Au3Sb2 [R-3m], As atom occupying a Sb lattice site (As_{Sb}), 1 in 14 by PET-OMAD-S (machine-learned potential) → substitution energy 0.37 eV
FrRbMnF6(110) surface [F-43m], 6.3 Å film by hybrid DFT (HSE06) → ionization energy 9.13 eV
CsNaMgO2(110) surface [C2/c], 10.0 Å film by DFT (LDA) → electron affinity χ 1.06 eV
SrPbCa2Zn2S6 [Amm2] by DFT (PBEsol) → heat of formation -1.40 eV per atom